DFT-PBE run on NaH6TeO6F (space group No. 146), -2.4% uniaxial strain parallel to [0001] finished: a = 6.182 Å, length of lattice vector c = 13.18 Å, density = 3.103 g/cm3, mean nearest-neighbour distance = 1.203 Å, min. F–1NN distance = 1.502 Å, maximum first-shell F–neighbour separation r_max = 1.502 Å
AM05 run on zinc(II) oxide (ZnO) (space group No. 166), fixed NiO cell finished: incompressibility = 305 GPa; vs expt.: unstrained ZnO (hexagonal, P63mc): bulk modulus 143.5 GPa (single crystal, 293 K, Reuss value from single-crystal elastic constants)
DFT-PBEsol run on copper manganese tin selenide (Cu2MnSnSe4) (space group No. 42) finished: total magnetic moment per atom = 0.59 μ_B/atom
DFT-PBE run on InGaScAs3 (space group No. 156) finished: ΔEf = -0.44 eV atom⁻¹
DFT-HSE06 run on ScGe2SbTe5 (space group No. 156), under biaxial strain of -2% in the (0001) plane finished: calculated bandgap energy = 0.64 eV
DFT-PBE run on MgPdF4 (space group No. 65), under biaxial strain of +2% in the (010) plane, other dimensions fixed finished: mean nearest-neighbour distance = 2.081 Å, min. F–1NN distance = 2.027 Å, maximum first-shell F–neighbour separation r_max = 2.229 Å
DFT-PBE run on Pb2STe (space group No. 123) finished: calculated bandgap energy = 0.00 eV
DFT-PBE run on InAl2P3 (space group P3m1), +2% uniaxial strain along [1-100], other dimensions held finished: calculated bandgap energy = 1.33 eV
PET-OMat-S (machine-learned potential) run on Ga5AlSb6 (space group No. 157) finished: ΔEf = -0.14 eV atom⁻¹
SevenNet-l3i5 (machine-learned potential) run on CoPtNi2Si4 (space group No. 6), under biaxial strain of -2% in the (001) plane finished: E_strain = 6.468 meV atom⁻¹, average in-plane stress (tensile positive) = -4.144 GPa
DFT-PBEsol run on H2InFeO4 (space group Pm) finished: volume per atom = 9.8 Å³ per atom
DFT-PBEsol run on MnNF (space group No. 31), uniaxial strain ∥ [001]: +2%, transverse dimensions constant finished: density of states within about 0.4 eV of the Fermi energy = 0.541 states/eV per atom, electron spin polarization in an energy window around EF = -32.52 %, maximum spin magnetic moment on a single atom = 2.943 μ_B, E_strain = 0.881 meV atom⁻¹, uniaxial stress (tension positive) = 1.918 GPa
PET-MAD-S 1.6 (machine-learned potential) run on SnSiGe2 (space group Pm) finished: volume per atom = 24.9 Å³ per atom
DFT-PBE run on In4P3As (space group No. 8) finished: volume per atom = 27.2 Å³ per atom
GFN1-xTB (tight binding) run on SnSi4C5 (space group No. 160) finished: volume per atom = 11.7 Å³ per atom
optB88-vdW run on AlSiGeNbO8 (space group No. 119) finished: directionally averaged hole effective mass (harmonic mean) = 2.442 m_0
PBE+D3(BJ) run on TaTiS2Se2 (space group No. 12), under biaxial strain of -0.75% in the (100) plane finished: calculated bandgap energy = 0.00 eV
DFT-r2SCAN run on Cd2Zn2S3Se (space group No. 160), +1.5% uniaxial strain parallel to [0001] finished: a = 3.986 Å, length of lattice vector c = 81.28 Å, density = 4.727 g/cm3, mean nearest-neighbour distance = 2.438 Å, min. Cd–1NN distance = 2.518 Å, maximum first-shell Cd–neighbour separation r_max = 2.634 Å
MS2 run on InGaAl2O6 (space group No. 8) (remark: doubtful: it includes the strain energy of another functional's geometry) finished: ΔEf = -2.29 eV atom⁻¹
Stillinger-Weber (force field) run on Zn2SeTe (space group No. 160), -2% uniaxial strain parallel to [0001] finished: wavenumber of the lowest-lying optical phonon at the Brillouin zone centre (negative if imaginary) = 76.43 cm⁻¹
PBE+U run on BaMnGe2O7 (space group No. 63) finished: total magnetic moment per atom = 0.00 μ_B/atom
DFT (LDA) run on Cs2MgH2F2 (space group I4/mmm), +3% uniaxial strain along [001] finished: E_strain = 1.857 meV atom⁻¹, uniaxial stress (tension positive) = 1.040 GPa
HSE06@PBE run on CdHgS2 (space group Cm), -0.5% uniaxial strain along [100] finished: calculated bandgap energy = 1.19 eV
LAK run on LiWO3 (space group Pm-3m) (remark: doubtful) finished: density of states within about 0.2 eV of the Fermi energy = 0.198 states/eV per atom